DFT results

Q: What does transition-state theory on HSE06-D3(BJ)//r2SCAN+rVV10 give for (dimethylamino)trimethylsilane adsorbed on 4H-SiC(0001):H (one Si–H bond per topmost Si) (0.98 nm² supercell, gas pressure 10 Pa) (remark: not checked against measurements; on the hexagonally stacked one of this polytype's two terraces)?
A: The log10 of the equilibrium fractional coverage by the intact molecule, ignoring reactions (250 °C) is -7.9.

Task: estimate the B2GP-PLYP-D3(BJ)//ωB97X-D3(BJ) result for gaseous IrMeF3 (name: trifluoro(methyl)iridium) (remark: not checked against measurements; a ground state's spin is unsure; spin-contaminated).
Answer: vertical ionization energy 11.14 eV

Task: estimate the DFT-r2SCAN result for an O atom (bonded to 1 In, 1 Ga and 1 Zn; 2.76 Å from the defect) at an O vacancy holding two H (charge 0; as two H on metals; the missing O was bonded to 2 In and 2 Zn; nearest metals Zn at 2.0 Å, In at 2.1 Å, In at 2.2 Å, Zn at 2.5 Å and Zn at 3.4 Å) in amorphous In-Ga-Zn oxide (In:Ga:Zn = 2:1:1) (remark: not checked against measurements; a learned potential made the glass; with the core hole its sign may differ).
Answer: initial-state O 1s binding-energy shift (relative to its element's mean in the defect-free film) -0.31 eV and initial-state O 1s binding-energy shift (relative to the same atom without the defect) 0.07 eV

Task: estimate the r2SCAN ΔSCF on r2SCAN+rVV10 geometries result for a Si atom (in C6H19N3Si; bonded to 3 N, and to O of the surface) of reacted SiH(NMe2)3 (rearranged) on Ir(111) with a quarter monolayer of O adsorbed at fcc hollows in a (2×2) pattern (coverage 0.98 × 10¹⁴ cm⁻²) (remark: not checked against measurements; other products may be lower).
Answer: initial-state part of the Si 2p3/2 shift (relative to Si bonded to H and 3 N in gaseous SiH(NMe2)3, after adding the adsorbate-free surface's work function) 3.32 eV

Task: estimate the DFT-r2SCAN result for F on O's site next to a vacancy of O in monoclinic HfO2 (P21/c) (charge -1, on the O site with 4 Hf at 2.14 to 2.25 Å and the O site with 3 Hf at 2.04 to 2.14 Å, atom: O with 3 Hf at 2.04 to 2.13 Å, 3.5 Å from the defect).
Answer: Bader charge of O (ground state) -1.30 e and change in the Bader charge of O (from the perfect crystal) -0.01 e

Q: What does ωB97M-V//r2SCAN+rVV10 with a CCSD(T) cluster correction give for the etch step (*Si)3SiH + H2O(g) → (*Si)2SiH(OH) + *SiH (H2O breaking the Si-Si back bond) on Si(111), with one H on each top Si atom (1.15 nm² cell) (remark: not checked against measurements)?
A: The adsorption energy before reaction (negative if bound) is -0.11 eV and the reaction energy (from the separated reactants to the product) is 0.17 eV.

Q: What does DFT-HSE06 give for Pt on Zr's site in monoclinic ZrO2 (P21/c)?
A: The distance from the Pt atom to its nearest neighbour, O (charge +2) is 1.91 Å, the displacement of the Pt atom from the lattice site (charge +2) is 0.08 Å, the distance from the Pt atom to its nearest neighbour, O (charge +1) is 1.93 Å, the displacement of the Pt atom from the lattice site (charge +1) is 0.33 Å, the distance from the Pt atom to its nearest neighbour, O (charge 0) is 1.96 Å and the displacement of the Pt atom from the lattice site (charge 0) is 0.30 Å.

Task: estimate the ωB97M-V//ωB97X-D3(BJ) result for gaseous GaH3(OMe2) (name: (dimethyl ether)trihydridogallium) (remark: not checked against measurements).
Answer: vertical ionization energy 10.07 eV and adiabatic ionization energy 8.93 eV

Q: What does RPBE//rev-vdW-DF2 give for the reaction Si2H6* → 2 SiH3* on Mo(110) precovered with 10.7 Si per nm² (1.12 nm² cell)?
A: The reverse activation barrier from the separately adsorbed products is 2.08 eV and the energy of the transition state relative to the gas-phase reactant is 1.09 eV.

Q: What does HSE06 (partly with r2SCAN force constants) + T-matrix and Boltzmann transport give for a H-on-N substitution in AlN (direction-averaged, neutral vacancy-interstitial-type complex with hydrogen off-center, concentration 1x10^20 cm^-3) (remark: the same calculation in r2SCAN missed its lab check)?
A: The lattice thermal conductivity at 300 K (with only the defect's mass change) is 321 W/(m K) and the lattice thermal conductivity at 300 K (with only the defect's force-constant change) is 132 W/(m K).

Task: estimate the rev-vdW-DF2 result for the reaction Al(dmap)* → Al* + dmap* on Al-terminated θ-CuAl2(001) (dmap: 1-dimethylamino-2-propoxide) (remark: this method missed its lab check; DFT didn't follow the whole path).
Answer: activation barrier from the adsorbed reactant 1.05 eV

Q: What does PBEsol on rescaled r2SCAN geometries give for a freestanding 0.61-nm-diameter nanowire oriented along the [110] direction of AlNi (#221) (10 atoms per unit cell, composition Al5Ni5) (remark: functionals differ widely on its moments; its moments gain little, and may vanish with more k-points)?
A: The density of states at the Fermi level is 0.951 states/(eV atom).